corundum (Al2O3), Al monovacancy adjacent to a substitutional C impurity at the Al site, charge +1, spin 3/2, about C1 symmetry; PBEsol on HSE06 geometries (remark: a state with opposed spins is lower; the ground state is unsure); integrated spin density summed over all Al sites -0.02 electrons; integrated spin density summed over all C sites 0.00 electrons; integrated spin density summed over all O sites 3.02 electrons
amorphous In-Ga-Zn oxide (In:Ga:Zn = 4:2:3), Zn atom (bonded to 4 O; 3.96 Å from the defect) at an O vacancy holding one H (charge -1; as H on metal; the missing O was bonded to 1 In, 1 Ga and 1 Zn; nearest metals Zn at 1.8 Å, In at 1.8 Å, In at 2.8 Å, In at 2.9 Å and Ga at 3.1 Å); r2SCAN meta-GGA (remark: not checked against measurements; a learned potential made the glass; metals trap two of the electrons, and in HSE06 such forms are almost never as stable as charge +1; without the cell's charged background, about 0.2 eV higher per unit of positive charge; with the core hole its sign may differ); initial-state Zn 1s core-level binding energy shift relative to the Zn average in the defect-free film -0.07 eV; initial-state Zn 1s core-level binding energy shift relative to the same atom in the defect-free structure -0.03 eV
the gas-phase dissociation AlF2Br → AlF2 + Br; r2SCAN-D4//ωB97X-D3(BJ) (remark: not checked against measurements); BDE(0 K) 4.23 eV
ScOs3B4 in #63, r2SCAN structure, axes a < c < b; HSE06 hybrid DFT; (ρ₀λ)_a, constant mean free path 23.3 ×10⁻¹⁶ Ω m²; (ρ₀λ)_b, constant mean free path 599 ×10⁻¹⁶ Ω m²; ρλ along the c axis at constant λ 20.1 ×10⁻¹⁶ Ω m²; ρ×λ figure of merit (constant mean free path, from the isotropic average of the conductivity tensor) 31.8 ×10⁻¹⁶ Ω m²
amorphous TiO2 with 4.1 OH per nm², reaction [C4H9O3P]H* + Ru(EtCp)2 → [C4H9O3P]Ru(EtCp)* + EtCpH (Ru(EtCp)2 = bis(ethylcyclopentadienyl)ruthenium) at a full inhibitor layer of butylphosphonic acid (bound by BuPO3H2 + OH* → PC4H10O3* + H2O; 3.4 per nm²), 1.46 nm² cell; optB88-vdW//r2SCAN+rVV10 (remark: not checked against measurements; one patch of a glass that a learned potential made); transition-state energy relative to the separated reactants 1.47 eV; Ea from the adsorbed state 2.65 eV; reaction energy before product desorption, relative to the separated reactants 0.00 eV; E(separated products) − E(separated reactants) 1.48 eV
isolated neutral Ar–Ti atom pair, lowest electronic state found, positive if the Ti end is positive; scalar-relativistic r2SCAN; dipole moment at R = 0.5 Å 2.08 D; dipole moment at R = 0.6 Å -0.43 D; dipole moment at R = 0.7 Å 0.63 D; dipole moment at R = 0.8 Å 1.23 D; dipole moment at R = 0.9 Å 1.43 D; dipole moment at R = 1 Å 1.05 D
c-Si, H interstitial, net spin 1 μB at charge 0 and 0 μB at charge -1, in a metastable form at charge 0; r2SCAN meta-GGA (remark: one charge is never the lowest (negative U); such values missed their lab check); emission FWHM at 0 K for electron capture in charge state 0 0.14 eV; PL band width W(0 K) for hole capture by the -1 state 0.11 eV
reaction MoCp2Cl2* + B* → MoCp2Cl* + BCl* on Mo(110); RPBE//rev-vdW-DF2 (remark: this method puts whole depositions too far uphill); reaction energy at infinite separation of the adsorbed species -2.11 eV
bare TiN(100), surface Ti atom (bonded to 5 N, and to C of the adsorbate; level with the adsorbate-free surface's top heavy atom) beside intact adsorbed acetylacetone (enol), coverage 0.86 per nm²; r2SCAN ΔSCF on r2SCAN+rVV10 geometries (remark: its lab check passed, but had no case like this); Ti 2p3/2 binding energy shift relative to the substrate peak 0.23 eV; Ti 2p3/2 BE shift from the substrate line (initial-state part only) 0.18 eV; final-state component of the Ti 2p3/2 CLS (referenced to the substrate line) 0.05 eV
amorphous phase of In-Ga-Zn-O with 1:1:2 cation stoichiometry, O atom (of a hydroxyl; neighbours Ga at 1.95 Å (which has 4 O), Zn at 2.01 Å (4 O), In at 2.35 Å (5 O); H at 0.981 Å; 0.98 Å from the defect) at interstitial H (charge +1; as a hydroxyl; nearest metals Ga at 2.5 Å, Zn at 2.6 Å, Zn at 2.6 Å, Ga at 2.7 Å and In at 2.7 Å), 1 eV broadening, energy scale calibrated to ZnO's measured peak; r2SCAN with a full core hole (remark: not checked against measurements; a learned potential made the glass); maximum cross-section σ_max of the 1st of 2 O K-edge absorption peaks 1.20 Mb; cross section at the 2nd of 2 maxima in the O K-edge NEXAFS 1.54 Mb
TiSi in #62; PBEsol on rescaled r2SCAN geometries (remark: not checked against measurements); bulk ballistic conductance per unit area along [001] at 300 K 0.245 ×10¹⁵ S/m²
EtNH2 adsorbed on Ru(0001), with a quarter layer of O in hcp hollows (2×2), coverage 0.99 per nm², intact; r2SCAN+rVV10; shortest N_ads–Ru_surf bond distance 2.20 Å; largest change in C–N bond distance upon adsorption 0.018 Å; largest change in C–H bond distance upon adsorption -0.010 Å
wurtzite AlN in #186, substitutional Ca impurity at the Al site, in its lowest form at each charge; DD-r2SCAN (remark: not checked against measurements); (0/-) acceptor level above the valence band 1.57 eV; shift per unit pressure of the (0/-1) defect level measured from the valence band edge, ET − EV 3 meV/GPa; d(EC − ET)/dp, 0/-1 level 41 meV/GPa
HfCp2Me2 adsorbed on amorphous Si3N4 with 4.3 NH2 and 4.3 NH per nm², coverage 0.86 per nm², intact; r2SCAN+rVV10 (remark: one small patch, and a learned potential made the glass; the surface is metastable, as it has a lower form); deformation energy of the substrate 0.04 eV; E_def(adsorbate) 0.02 eV; adsorbate-surface interaction energy E_int at the adsorbed geometry -0.90 eV; nonlocal dispersion component of E_ads -0.58 eV
SiO2 on Si0.75Ge0.25(110) strained to Si, Si dangling bond (backed by three Si, a centre of the Pb family) near the interface, 0.9 Å into the Si0.75Ge0.25 from interface 1, total charge 0, reaction: Si• + HCl → Si-Cl + H; r2SCAN+rVV10 (remark: one path at one site in one model; the released atom ends up bonded, not free; not checked against measurements); energy change from the isolated neutral dangling bond and gaseous HCl to the initial state 0.56 eV; saddle-point energy relative to the neutral dangling bond and HCl at infinite separation 0.74 eV; asymptotic reaction energy (separated reactants to separated products) 0.50 eV
atomic H adsorbed on bare Cu(110), coverage 0.93 per nm²; rev-vdW-DF2 (remark: the same calculation in r2SCAN+rVV10 missed its lab check); E_slab+ads − E_slab − E_ads,free -2.59 eV; adsorption energy referenced to half a gas-phase H2 molecule -0.16 eV